First-principles data

We ran r²SCAN on TbInGe2O7 (C2/c) and found that its formation energy per atom is -2.3 eV atom⁻¹. We ran r²SCAN+rVV10 on Hg8Cd7MoTe8Se8 (P1) and found that its formation energy per atom is -0.3 eV atom⁻¹. When Sc2Ni2In (#65) is calculated with r²SCAN, the formation energy per atom is -0.5 eV atom⁻¹. When Ca3Mo2O7 (#36) is calculated with HSE06, the formation energy per atom is -2.5 eV atom⁻¹. We ran r²SCAN on MgTa2Ru3 (#164) and found that its formation energy per atom is -0.5 eV atom⁻¹. When Li2NiGa (#216) is calculated with r²SCAN, the formation energy per atom is -0.3 eV atom⁻¹. We ran r²SCAN+rVV10 on MgC2S2O6F6 (#148) and found that its formation energy per atom is -1.8 eV atom⁻¹. When ZnV3O7 (#62) is calculated with r²SCAN+U, the formation energy per atom is -2.3 eV atom⁻¹. When NiP4O11 (#2) is calculated with r²SCAN+U, the formation energy per atom is -2.2 eV atom⁻¹. We ran r²SCAN on MoCr2C (Cmcm) and found that its formation energy per atom is 0.1 eV atom⁻¹. When CeAuGe (P63mc) is calculated with r²SCAN, the formation energy per atom is -0.9 eV atom⁻¹. When claudetite I (As2O3) is calculated with r²SCAN+rVV10, the formation energy per atom is -1.3 eV atom⁻¹. In experiments on As2O3 (P21/c), the formation enthalpy is -1.36 eV/atom (monoclinic, 298 K). We ran r²SCAN on Ba5Ga4Se10 (#67) and found that its formation energy per atom is -1.6 eV atom⁻¹. When Bi12SnO20 (I23) is calculated with r²SCAN, the formation energy per atom is -1.3 eV atom⁻¹. We ran r²SCAN on TlNiS (#129) and found that its formation energy per atom is -0.3 eV atom⁻¹. We ran r²SCAN on MnFeCo2P2 (#26) and found that its formation energy per atom is -0.5 eV atom⁻¹. When CrIn15Sb8P8 (#5) is calculated with r²SCAN+rVV10, the formation energy per atom is -0.2 eV atom⁻¹. We ran r²SCAN on Ga2Sn2S5 (#33) and found that its formation energy per atom is -0.7 eV atom⁻¹. When TiSn(BO3)2 (#146) is calculated with r²SCAN, the formation energy per atom is -2.5 eV atom⁻¹. We ran r²SCAN on SnGeO4 (#65) and found that its formation energy per atom is -1.8 eV atom⁻¹. When tetragonal PtS is calculated with r²SCAN, the formation energy per atom is -0.5 eV atom⁻¹. In experiments on it, the formation enthalpy is -81.6 kJ/mol (cooperite). When Mg6GaSn2 (#71) is calculated with r²SCAN, the formation energy per atom is -0.2 eV atom⁻¹. We ran r²SCAN on Y2RuZn4 (#129) and found that its formation energy per atom is -0.4 eV atom⁻¹. When W11Al4 (P42/mnm) is calculated with r²SCAN, the formation energy per atom is 0.0 eV atom⁻¹.